Simulation summary

r2SCAN+rVV10 run on a 2-atom Ta cluster on hydroxylated α-Al2O3(0001), with 15.3 bridging OH per nm², unreacted with the surface (remark: this method missed its lab check; rests on an intact structure that is metastable against reacting with the surface) finished: energy of the heaped or upright form less the flat-lying form = 0.13 eV
DD-PBE0 run on nitrogen-on-oxygen substitutional defect in amorphous indium-gallium-zinc oxide (In:Ga:Zn molar ratio of 2:1:1), original site bonds O–Ga 1.84 Å, O–Zn 1.86 Å, O–In 2.14 Å, E_F = E_CBM, chemical potentials from ½N2 and ½O2 (remark: a learned potential made the glass; not checked against measurements, and a related check on crystals missed; one site in one model; includes a lasting rearrangement of the glass) finished: formation energy in charge state +1 = 5.07 eV
r2SCAN+rVV10//rev-vdW-DF2 run on Cl-precovered (10.3 atoms/nm²), Si-terminated C54-TiSi2(111) with adsorbed SiH4, 1.36 nm² of surface per periodic cell (remark: the same calculation in rev-vdW-DF2 missed its lab check on clean surfaces; the surface itself rearranges; the layer rearranges into a lower form than its reference; a pose with a barely broken bond is lower; an adsorbed state may be short-lived; the layer has a lower arrangement that the search missed; may include a further rebuilding of the surface) finished: change in adsorption energy relative to the clean surface (positive = weaker binding) = 0.01 eV
r2SCAN+rVV10 run on single Sb atom on freestanding monolayer 1H-WS2 with an O_S substitutional defect in the upper face (remark: not checked against measurements; assumes that the spin changes freely) finished: top-to-bottom penetration barrier (E_b) from the as-landed adsorbed state = 7.34 eV, E_a for penetration of the sheet from below, from the landing site = 7.23 eV
r2SCAN+rVV10 run on octafluorocyclobutane adsorbed on Si(100)-(2×1), with one F on each dimer atom, coverage 0.85 per nm², intact finished: surface deformation energy = 0.03 eV, adsorbate preparation energy = 0.02 eV, adsorbate-slab interaction energy, excluding deformation energies = -0.46 eV, non-local van der Waals contribution to the adsorption energy = -0.31 eV
HSE06 on r2SCAN geometries run on amorphous phase of In-Ga-Zn-O with 1:3:6 cation stoichiometry, O atom (bonded to 2 In and 2 Zn at 1.96 to 2.27 Å), quenched, defect-free, sample ID 3 (remark: such values missed their lab check; a learned potential made the glass; the sign means little, as η is near 1) finished: C_Q(¹⁷O) = -2.46 MHz
PBEsol ΔSCF on r2SCAN+rVV10 geometries run on amorphous HfO2 with 6.7 OH per nm², C atom (in CH3; bonded to 3 H, and to O of the surface) of reacted CH2 (turned into CH3 (with H from the slab, on O)), coverage 0.84 per nm² (remark: not checked against measurements; one small patch, and a learned potential made the glass; other products may be lower) finished: C 1s binding energy shift relative to C bonded to 4 H in gas-phase CH4 = -0.39 eV
r2SCAN+rVV10//rev-vdW-DF2 run on reaction Mo(NH)* → Mo* + NH* on Mo/N-terminated β-Mo2N(001) (remark: the same calculation in rev-vdW-DF2 missed its lab check; the program warned about an electronic state; the saddle has no imaginary mode on a rigid slab; the barrier may be too low, as DFT didn't follow the whole path) finished: transition-state energy relative to the adsorbed reactant = 0.85 eV
PBE0-D3(BJ)//ωB97X-D3(BJ) run on gas-phase reaction between BCl3 and SiH3 yielding BCl2 and SiH3Cl by abstraction finished: ΔH of reaction at 298 K = 43.3 kJ/mol
PBE0-D3(BJ)//ωB97X-D3(BJ) run on gaseous NEtMe, name: ethylmethylaminyl radical (remark: not checked against measurements) finished: vertical IE = 9.25 eV, IE_ad (rearranged cation structure) = 5.28 eV, vertical EA = 0.27 eV, anion VDE = 0.54 eV
G₀W₀@r2SCAN + r2SCAN relaxation energies run on ordered In0.125Al0.875N in Cm, point defect As_N, ordered compound, not a random alloy, Wyckoff site 2a, 4 × Al at d_avg = 1.94 Å (remark: the host's gap may be too narrow; not converged with the cell's size; not checked against measurements) finished: E(+1/0) - E_VBM = 1.27 eV
r²SCAN run on amorphous phase of In-Ga-Zn-O with 2:2:1 cation stoichiometry, In atom (bonded to 5 O; 3.83 Å from the defect) at interstitial H (charge -1; as H on metal; nearest metals In at 1.8 Å, In at 1.9 Å, Ga at 2.7 Å, Ga at 3.2 Å and In at 3.4 Å) (remark: such values missed their lab check, which had only other elements; a learned potential made the glass; usually not the lowest form at this charge) finished: indium-115 quadrupolar coupling C_Q = 149 MHz, asymmetry parameter of the nuclear quadrupole interaction = 0.39